formula	symmetry	system	method	remark	electron effective mass [m_e]
SnBa2Te3	C2/c	-0.75% biaxial strain in the (001) plane	PBEsol	doubtful	0.52
CdSiP2	I-42d	-0.8% uniaxial strain along [110]	r2SCAN	-	0.34
NiSr3O4	Pm-3m	-	AM05+U	not the ground state; doubtful	1.69
TaAgO3	C2/m	at 1.5 GPa	r2SCAN-L	-	0.53
C5H3Cl2HgI2P	C2/c	-	r2SCAN+D3(BJ)+SOC	-	1.23
TlNa2Br3	Immm	-	PBEsol	-	0.58
Ga2CdAsPO7	R3	-	TM	-	0.81
LiNbO3-type ZnGeO3	R3c	at 4.5 GPa	PBEsol	-	0.23